Computed values

Formula; Space group; Method; Splitting of the top two valence bands [eV]
TiP2H8Br6; P-3m1, no. 164; r²SCAN+rVV10; 0.00